DFT results

orthorhombic TlK in Cmce, No. 64, neutral O interstitial defect, 24 atoms/cell by r2SCAN meta-GGA → calculated maximum gap around the Fermi energy 0.344 eV, calculated electronic gap between occupied and empty levels 0.344 eV
cubic barium difluoride in Fm-3m, No. 225, Cs atom occupying a Ba lattice site, 1 in every 8 substituted by r2SCAN+D3(BJ) → calculated maximum gap around the Fermi energy 7.270 eV, calculated electronic gap between occupied and empty levels 0.000 eV; vs experiment: undoped BaF2 (cubic fluorite, Fm-3m): band gap = 11.0 eV
tetragonal GaZn2LiSe4 in I-42m, No. 121, Ti atom occupying a Ga lattice site, 1 in every 4 substituted by HSE06 hybrid DFT (remark: doubtful) → calculated maximum gap around the Fermi energy 1.971 eV
BaAg2F8 in I422, neutral O interstitial, 33-atom cell by HSE06 hybrid DFT → calculated maximum gap around the Fermi energy 3.160 eV, calculated electronic gap between occupied and empty levels 3.160 eV
tetragonal potassium bromoplatinite in P4/mmm, No. 123, Se atom occupying a Br lattice site, 1 in every 16 substituted by HSE06 hybrid DFT → calculated maximum gap around the Fermi energy 1.360 eV, calculated electronic gap between occupied and empty levels 1.360 eV, total magnetic moment per cell 1 μ_B
MgZn3Se2Te2 in P3m1, Sb substituting for Zn (next to 1 Se and 3 Te), 1 in 12 by DFT (PBEsol) (remark: doubtful) → calculated maximum gap around the Fermi energy 0.512 eV
monoclinic Ti3HfMg2O10 in Cm, No. 8 by HSE06 hybrid DFT → calculated maximum gap around the Fermi energy 4.707 eV, calculated electronic gap between occupied and empty levels 4.707 eV
cubic AgScCs2F6 in Fm-3m, No. 225, neutral antisite Ag on the Sc sublattice, 40 atoms/cell by DD-RSH-CAM → calculated maximum gap around the Fermi energy 4.800 eV, calculated electronic gap between occupied and empty levels 1.074 eV, total magnetic moment per cell 2 μ_B, largest on-site spin moment 0.784 μ_B
In2AlN3 in P3m1, neutral In vacancy (site 2 of 4), 36-atom cell by HSE06 hybrid DFT → calculated maximum gap around the Fermi energy 0.565 eV, calculated electronic gap between occupied and empty levels 0.565 eV, total magnetic moment per cell 3 μ_B, largest on-site spin moment 0.620 μ_B
K4RhO5 in I4, Pd substituting for Rh, 1 in 4 by HSE06 hybrid DFT → calculated maximum gap around the Fermi energy 1.467 eV, calculated electronic gap between occupied and empty levels 1.467 eV, largest on-site spin moment 1.313 μ_B
tetragonal NbK2FrO4 in I-42m, No. 121 by r2SCANh → calculated maximum gap around the Fermi energy 5.021 eV, calculated electronic gap between occupied and empty levels 5.021 eV
bridgmanite (magnesium metasilicate), Te atom occupying a Mg lattice site, 1 in every 8 substituted by vdW-DF-cx (remark: doubtful) → calculated maximum gap around the Fermi energy 2.801 eV; vs experiment: undoped MgSiO3 (enstatite, Pbca): band gap = 8.8 eV (300 K, normal-incidence specular reflectance)